Formula; Space group; Case; Functional; Remark; Shortest distance between two atoms [Å]
α-titanium monoxide; C2/m; -; DFT (PBEsol); -; 1.969
YSc2In2N5; C2/m; -; DFT (PBEsol); -; 2.214
monoclinic Mn2SiGe; P21; -; DFT (PBEsol); -; 2.287
monoclinic YAl2N3; P21/m; -; r2SCAN meta-GGA; -; 1.916
monoclinic GaAl2P3; Cc; -; DFT (PBE); -; 2.382
monoclinic WMoSi4; C2/m; -; DFT-LDA; -; 2.573
monoclinic In2Ga2AlAs5; Cm; -; DFT (PBEsol); -; 2.451
monoclinic BaSrRh4Ge4; C2/m; -; DFT (PBEsol); -; 2.423
monoclinic ScMnAu4; C2/m; -; DFT (PBE); -; 2.800
θ-alumina; C2/m; -; r2SCAN meta-GGA; -; 1.754
monoclinic HfZrO4 (HZO); P21/m; -; DFT (PBEsol); -; 2.067
In3GaN4; Cm; -; DFT (PBEsol); -; 1.967
monoclinic MnCoSb4; P2/m; -; DFT (PBEsol); -; 2.526
monoclinic Ti5C2N3; C2/m; -; DFT (PBE); -; 2.126
(11-20)-oriented ferroelectric lithium tantalate surface; R3c; 7.7 Å thick film; DFT (PBEsol); doubtful; 1.780
monoclinic Zr2Ti3N5; C2/m; -; DFT (PBEsol); -; 2.087
monoclinic VMoNi4; C2/m; -; DFT (PBE); -; 2.530
monoclinic TiVSi4; P2/c; -; DFT (PBE); -; 2.465
Ta3NbC4; C2/m; -; r2SCAN meta-GGA; -; 2.225
monoclinic LaY3O6; Cm; -; DFT (PBEsol); -; 2.170
HfZr5N6; C2/m; -; DFT (PBEsol); -; 2.237
monoclinic TiGe2O6; C2/c; -; DFT (PBEsol); -; 1.760
monoclinic LiMg2Sn; Cm; -; DFT-LDA; -; 2.911
monoclinic Pt4GeSi; C2/m; -; DFT (PBE); -; 2.471
beta-TaNO; P21/c; -; DFT (PBE); -; 2.022
monoclinic AgAl; P2/m; -; DFT (PBE); -; 2.693
monoclinic YGaAlN3; P21; -; DFT (PBE); -; 1.891
monoclinic Ni3Sn2Sb2; C2/m; -; DFT-LDA; -; 2.477
monoclinic Fe3Se4; C2/m; -; DFT (PBE); -; 2.363
NaHfGa8; C2/m; -; DFT (PBEsol); -; 2.621
monoclinic NiFe; C2; -; DFT (PBEsol); -; 2.453
monoclinic GaAlAsP; Cm; -; r2SCAN meta-GGA; -; 2.361